compound	case	method	remark	shortest cell edge in the pseudocubic setting [Å]	length of the middle pseudocubic axis [Å]	largest of the three pseudocubic cell lengths [Å]
In-doped antipolar orthorhombic Pbca HfO₂ with 6.25% In on the cation sites and 1.56% charge-compensating O vacancies on the O sites	lattice-matched to the polar phase's (001) plane under 0% biaxial strain, own minimum-energy orientation, cation disorder from a single Hf₃₀In₂O₆₃ SQS	r2SCAN+rVV10	not checked against measurements	5.028	5.042	5.232
antipolar orthorhombic (Pbca) HfO2 with La on 6.25% of the cation sites and Ta on 6.25% of the cation sites	clamped to the polar phase's (001) plane at +2% biaxial strain, in its own lowest orientation, one quasi-random Hf28La2Ta2O64 cell	LDA	not checked against measurements	4.905	5.117	5.307
P21/c monoclinic phase of HfO₂ with Mg dopants at 6.25% of cation sites and charge-neutralizing O vacancies at 3.12% of sites	lattice-matched to the polar phase's (111) plane under -2% biaxial strain, own minimum-energy orientation, cation disorder from a single Hf₃₀Mg₂O₆₂ SQS	r2SCAN+rVV10	not checked against measurements; the monoclinic phase is strongly distorted	5.036	5.120	5.282
Pca2₁ ZrO₂ with 6.25% In on cation sites, compensated by vacancies on 1.56% of O sites	lattice-matched to the polar phase's (111) plane under 0% biaxial strain, own minimum-energy orientation, cation disorder from a single Zr₃₀In₂O₆₃ SQS	r2SCAN	not checked against measurements	5.080	5.109	5.293
tetragonal (P42/nmc) phase of HfO₂ with cation-site Sc on 6.25% of cation sites and anion-site H on 3.12% of anion sites	no applied stress, one SQS realization with cell contents Hf₃₀Sc₂O₆₂H₂	HSE06	not checked against measurements	5.058	5.061	5.184
HfO₂ (Pbcn, SG 60) with tin at 6.25% of cation sites	lattice-matched to the polar phase's (001) plane under 0% biaxial strain, own minimum-energy orientation, cation disorder from a single Hf₃₀Sn₂O₆₄ SQS	PBEsol	not checked against measurements	5.017	5.234	5.614
centrosymmetric tetragonal P42/nmc ZrO₂ with Se on 3.12% of the anion positions	Zr₃₂O₆₂Se₂ supercell, zero stress	HSE06	not checked against measurements; the tetragonal cell is distorted, and is tetragonal only on average	5.145	5.153	5.324
tetragonal P42/nmc HfO₂ with Ba and Nb substituting 6.25% and 12.5% of the cations, respectively	no applied stress, one SQS realization with cell contents Hf₂₆Nb₄Ba₂O₆₄	LDA	not checked against measurements; the tetragonal cell is distorted, and is tetragonal only on average	5.066	5.066	5.225